Relaxed structures from a DFT study of cleavage through a sheet of W on Ti sites in the (100) plane of TiN (Fm-3m); 2.79 W per nm² or 1 per 4 primitive cells of the plane, neutral cell, cut between atomic planes 2.12 Å apart, with Ti and N outermost on both sides

They can include metastable forms, forms that only their symmetry keeps from distorting, and reference structures, such as a clean host or a free molecule. Many lattices were held, and may come from another functional. Learned potentials proposed many of the starting structures, and made any amorphous part.

A slab (24 N, 23 Ti and 1 W atoms), relaxed in r2SCAN with the first 16 atoms held:
48
Lattice="5.9841 0 0 0 5.9841 0 0 0 23.1" pbc="T T F"
Ti 0 0 10.481
Ti 2.993 0 10.481
N 1.497 1.496 10.481
N 4.489 1.496 10.481
Ti 0 2.992 10.481
Ti 2.993 2.992 10.481
N 1.497 4.488 10.481
N 4.489 4.488 10.481
N 0 0 12.597
N 2.993 0 12.597
Ti 1.497 1.496 12.597
Ti 4.489 1.496 12.597
N 0 2.992 12.597
N 2.993 2.992 12.597
Ti 1.497 4.488 12.597
Ti 4.489 4.488 12.597
N 1.497 1.496 6.208
N 4.489 1.496 6.213
N 1.497 4.488 6.213
N 4.489 4.488 6.204
Ti 0 0 6.381
Ti 2.993 0 6.381
Ti 0 2.992 6.381
Ti 2.993 2.992 6.381
N 0 0 8.356
N 2.993 0 8.356
Ti 1.497 1.496 8.407
Ti 4.489 1.496 8.392
N 0 2.992 8.356
N 2.993 2.992 8.356
Ti 1.497 4.488 8.392
Ti 4.489 4.488 8.399
N 4.489 4.488 14.64
N 1.497 1.496 14.724
N 4.489 1.496 14.722
Ti 2.999 2.998 14.701
Ti 5.978 2.998 14.701
N 1.497 4.488 14.722
Ti 2.999 5.978 14.701
Ti 5.978 5.978 14.701
W 4.489 4.488 16.625
Ti 1.497 1.496 16.712
Ti 4.489 1.496 16.704
Ti 1.497 4.488 16.704
N 0.002 0.001 16.919
N 2.991 0.001 16.919
N 0.002 2.99 16.919
N 2.991 2.99 16.919

A periodic cell of the crystal with a sheet of the guest (24 N, 23 Ti and 1 W atoms), relaxed in r2SCAN:
48
Lattice="5.9841 0 0 0 5.9841 0 0 0 12.738" pbc="T T T"
N 4.494 1.489 1.049
N 1.503 4.48 1.049
N 1.502 1.488 1.072
Ti 3.006 2.992 1.058
Ti 5.983 2.992 1.058
N 4.495 4.481 1.101
Ti 3.006 5.969 1.058
Ti 5.983 5.97 1.058
Ti 1.503 1.489 3.204
Ti 4.495 1.488 3.161
N 0.009 2.982 3.182
N 2.996 2.982 3.182
Ti 1.502 4.481 3.161
Ti 4.494 4.48 3.227
N 0.009 5.979 3.183
N 2.996 5.979 3.182
N 1.503 1.489 5.306
N 4.495 1.489 5.307
Ti 0.001 2.99 5.305
Ti 3.005 2.991 5.305
N 1.503 4.481 5.307
N 4.495 4.481 5.305
Ti 0.001 5.971 5.304
Ti 3.004 5.971 5.305
Ti 1.503 1.489 7.408
N 0.009 2.982 7.429
N 2.996 2.982 7.429
Ti 4.494 4.48 7.383
N 0.009 5.979 7.429
N 2.996 5.98 7.429
Ti 4.495 1.489 7.454
Ti 1.503 4.481 7.454
N 1.502 1.488 9.54
N 4.495 4.481 9.508
N 4.495 1.489 9.564
Ti 3.007 2.993 9.556
Ti 5.982 2.993 9.557
N 1.503 4.481 9.564
Ti 3.007 5.968 9.557
Ti 5.982 5.968 9.557
N 0.028 0.014 11.676
N 2.976 0.015 11.676
Ti 1.503 1.489 11.675
Ti 4.495 1.49 11.675
N 0.029 2.962 11.676
N 2.975 2.961 11.676
Ti 1.504 4.481 11.675
W 4.492 4.478 11.673
